{"formula": "Cs/1H-MoTe2 monolayer with one upper-face Te monovacancy (one Cs atom, no substrate)", "case": "relaxed adsorption configuration, approached from below", "xc": "r2SCAN+rVV10", "Bader charge of Cs [e]": 0.84, "Cs magnetic moment (Hirshfeld) [Bohr magnetons]": 0.01, "total magnetization [Bohr magnetons]": 1, "d_min(Cs–Te) [Å]": 3.79}